Compound  Symmetry  Functional  Remark  Formation energy [eV per atom]
HgZn₅Te₆  Cm  SCAN  doubtful: it includes the strain energy of another functional's geometry  -0.42